Calculated properties

compound & symmetry & case & method & remark & result \\
\hline
cubic Mn$_2$FeAl & F$\bar{4}$3m & - & LDA & doubtful & DOS near E$_F$ (about ±0.2 eV) 1.091 states/eV per atom; ⟨v$_F$⟩ 1.137 10⁵ m/s; electron spin polarization in an energy window around E$_F$ 92.07 %; maximum spin magnetic moment on a single atom 2.778 μB \\
TaCrC & P3m1 & +1.5% biaxial strain in the (11-20) plane & HSE06 & - & DOS near E$_F$ (about ±0.2 eV) 0.304 states/eV per atom; ⟨v$_F$⟩ 5.353 10⁵ m/s; E$_{strained}$ − E$_{unstrained}$ 9.170 meV/atom; direction-averaged in-plane stress σ$_{ip}$ (positive for tension) 8.321 GPa \\
tetragonal Sc$_2$CoAg & P4/mmm & - & r²SCAN+SOC & - & DOS near E$_F$ (about ±0.2 eV) 0.590 states/eV per atom; maximum spin magnetic moment on a single atom 1.371 μB; largest magnitude of the atomic orbital moment μ$_L$ 0.045 μB \\
rhombohedral FeCo$_4$ & R$\bar{3}$m & - & PBEsol & - & DOS near E$_F$ (about ±0.2 eV) 1.090 states/eV per atom; electron spin polarization in an energy window around E$_F$ -58.32 %; Hill shear modulus 91.78 GPa; Hill-averaged Young's modulus 242.7 GPa; elastic stiffness c11 393.4 GPa; elastic stiffness c12 156.1 GPa \\
tetragonal Hf$_4$ZrRh & P4/mmm & - & HISS & - & DOS near E$_F$ (about ±0.2 eV) 0.680 states/eV per atom \\
monoclinic VRh & P2/m & (001) in-plane biaxial strain of -1% & HSE06 & - & DOS near E$_F$ (about ±0.2 eV) 0.463 states/eV per atom; E$_{strained}$ − E$_{unstrained}$ 3.458 meV/atom; direction-averaged in-plane stress σ$_{ip}$ (positive for tension) -4.128 GPa \\
tetragonal ZrNbN$_2$ & P4/mmm & - & optB88-vdW & - & DOS near E$_F$ (about ±0.2 eV) 0.462 states/eV per atom; ⟨v$_F$⟩ 8.105 10⁵ m/s \\
orthorhombic Sn$_2$Si$_2$CGe$_3$ & Amm2 & under uniaxial strain of -4.5% in the [001] direction & PBEsol & doubtful: the k-mesh, or the interpolation on it, may be too coarse & DOS near E$_F$ (about ±0.2 eV) 0.169 states/eV per atom \\
Ta2Ru2PtCo3 & C2/m & - & r²SCAN & - & DOS near E$_F$ (about ±0.2 eV) 0.798 states/eV per atom \\
VS2 & P63mc & - & rVV10 & - & DOS near E$_F$ (about ±0.2 eV) 0.577 states/eV per atom; electron spin polarization in an energy window around E$_F$ 3.49 %; maximum spin magnetic moment on a single atom 0.527 μB \\
triclinic CuInPbTe$_3$Se & P1 & constrained to the CuInSnTe$_3$Se lattice & LDA & - & DOS near E$_F$ (about ±0.2 eV) 0.193 states/eV per atom \\
trigonal SiGe$_4$C & P3m1 & - & PBEsol & - & DOS near E$_F$ (about ±0.2 eV) 0.099 states/eV per atom; Hill shear modulus 54.55 GPa; Hill-averaged Young's modulus 135.5 GPa; elastic stiffness c11 154.7 GPa; elastic stiffness c12 53.85 GPa; elastic stiffness c13 42.18 GPa \\
cubic Rb$_2$NaBeF$_6$ & Fm$\bar{3}$m & - & PBEsol & doubtful: the average over energy may be far from the value at the Fermi level itself, and can even change the other way & DOS near E$_F$ (about ±0.2 eV) 1.376 states/eV per atom \\
orthorhombic Y$_2$NiAg & Amm2 & - & r²SCAN & - & DOS near E$_F$ (about ±0.2 eV) 0.646 states/eV per atom; ⟨v$_F$⟩ 4.330 10⁵ m/s \\
WGe2 & I4/mmm & -1% uniaxial strain along [110] & v2-sregTM & - & DOS near E$_F$ (about ±0.2 eV) 0.249 states/eV per atom; ⟨v$_F$⟩ 4.513 10⁵ m/s \\
inverse perovskite Sc$_3$AlC & - & - & HSE06 & - & DOS near E$_F$ (about ±0.2 eV) 0.092 states/eV per atom \\
orthorhombic NbPt$_2$ & Immm & - & r²SCAN & - & DOS near E$_F$ (about ±0.2 eV) 0.523 states/eV per atom; ⟨v$_F$⟩ 6.428 10⁵ m/s \\
trigonal CaYNi$_2$As$_2$ & P$\bar{3}$m1 & - & MS2 & - & DOS near E$_F$ (about ±0.2 eV) 0.362 states/eV per atom \\
trigonal Sc$_2$Ru$_3$Sn & P$\bar{3}$m1 & - & HSE06 & - & DOS near E$_F$ (about ±0.2 eV) 0.432 states/eV per atom \\
tetragonal MoRu$_2$Ni$_2$ & I4mm & under +3% shear between [001] and [110] & PBEsol & - & DOS near E$_F$ (about ±0.2 eV) 1.178 states/eV per atom; E$_{strained}$ − E$_{unstrained}$ 6.441 meV/atom; shear stress τ 5.452 GPa \\
Ir2Au & I4/mmm & on the lattice of Ir2Pt & PBEsol & - & DOS near E$_F$ (about ±0.2 eV) 1.007 states/eV per atom; ⟨v$_F$⟩ 4.192 10⁵ m/s; intraband plasma frequency ω$_p$ (isotropic average) 6.433 eV; Drude plasma frequency for light polarized in the basal plane 6.368 eV; ω$_p$ ∥ c 6.561 eV; orientation-averaged ρλ product 6.017 10⁻¹⁶ Ω m² \\
tetragonal WIr$_2$Ga & P4/mmm & - & r²SCAN & - & DOS near E$_F$ (about ±0.2 eV) 0.319 states/eV per atom; ⟨v$_F$⟩ 7.221 10⁵ m/s; intraband plasma frequency ω$_p$ (isotropic average) 6.141 eV; Drude plasma frequency for light polarized in the basal plane 6.006 eV; ω$_p$ ∥ c 6.404 eV; orientation-averaged ρλ product 11.59 10⁻¹⁶ Ω m² \\
cubic Mn$_6$InGaC$_2$ & Fm$\bar{3}$m & under uniaxial strain of -1% in the [001] direction & HISS & - & DOS near E$_F$ (about ±0.2 eV) 0.118 states/eV per atom; electron spin polarization in an energy window around E$_F$ 78.68 %; maximum spin magnetic moment on a single atom 3.993 μB; E$_{strained}$ − E$_{unstrained}$ 0.931 meV/atom; σ (uniaxial, tension positive) -2.020 GPa \\
trigonal V$_3$S$_4$Se$_2$ & P3m1 & - & rVV10 & - & DOS near E$_F$ (about ±0.2 eV) 0.532 states/eV per atom; electron spin polarization in an energy window around E$_F$ 6.30 %; Hill shear modulus 26.99 GPa; Hill-averaged Young's modulus 66.34 GPa; elastic stiffness c11 120.0 GPa; elastic stiffness c12 13.19 GPa \\